Computed values

orthorhombic Ho$_{2}$Al intermetallic [Pnma] was studied in r2SCAN, where its ρ equals 7.69 g cm⁻³, its energy relative to the most stable decomposition products equals -20 meV/atom and its D(E$_{F}$) equals 0.73 per eV per atom.
rhombohedral LuBi$_{3}$O$_{6}$ (lutetium bismuth oxide) [R3] (wavelength: 193) was studied in HSE06, where its HSE06 refractive index at 193 nm equals 2.63 and its birefringence at 193 nm from the HSE06 band structure equals 0.271.